Crystal & Symmetry & System & Method & Remark & γ$_{surf}$ [J/m2] & experiment \\
\hline
L10 iron platinum(110) surface & - & 9.5 Å thick & LDA (VWN) & doubtful: it includes the strain energy of another functional's geometry & 2.77 & - \\
Mo1 Nb1 W2(010) surface & Imm2 & 4.5 Å thick & rev-vdW-DF2 & doubtful: it includes the strain energy of another functional's geometry & 3.13 & - \\
Ag1 Ca1(100) surface & Cmcm & 4.1 Å thick & GGA-PBE & - & 0.64 & - \\
rutile GeO2 & P42/mnm & (001) surface, 5.8 Å film & PBEsol+D3(BJ) & doubtful: it includes the strain energy of another functional's geometry & 1.73 & - \\
Cd1 Pb2 S2 Se1(10-10) surface & P-3m1 & 14.2 Å thick & GGA-PBEsol & - & 0.44 & - \\
As1 In3 Sb2(10-10) surface & P-3m1 & 10.6 Å thick & MACE-MPA-0 (machine-learned potential) & - & 0.40 & - \\
Ge1 Nb1 Sc1 Si1(010) surface & Pmc2$_1$ & 15.5 Å thick & MACE-MPA-0 (machine-learned potential) & - & 1.80 & - \\
Nb1 Pd1 Si1(001) surface & Pnma & 3.7 Å thick & GGA-PBEsol & - & 2.36 & - \\
InAlN2 & Pmn21 & (010) surface, 11.8 Å film & GGA-PBE & - & 3.14 & - \\
niobium metal (Nb) & - & (311) surface plane, 5.0 Å thick & PET-OMAD-S (machine-learned potential) & - & 2.56 & Nb (Im-3m): mean surface energy 2.1 J/m² (high temperature, near melting point) \\
Al1 Ga1 Ni1 Pd1(110) surface & P4mm & 4.2 Å thick & GGA-PBE & doubtful: it includes the strain energy of another functional's geometry & 1.26 & - \\
B3 magnesia(110) surface & - & 11.2 Å thick & r2SCAN+rVV10 & doubtful: it includes the strain energy of another functional's geometry & 1.71 & MgO (Fm-3m): mean surface energy 1 J/m² (298 K, in vacuum or inert gas) \\